We ran r2SCAN + T-matrix and Boltzmann transport on a H interstitial (H_i) in 4H-carborundum (4H, q = +1, n_def = 1×10²⁰ cm⁻³, without phonon-carrier scattering, isotropic average) (remark: this method missed its lab check on dopants that give free carriers; the defect's scattering is probably a little low; rough, as an atom is too loosely held to be harmonic) and found that its κ_L at 200 K is 412 W/mK, its κ_L at 400 K is 169 W/mK and its κ_L at 600 K is 110 W/mK.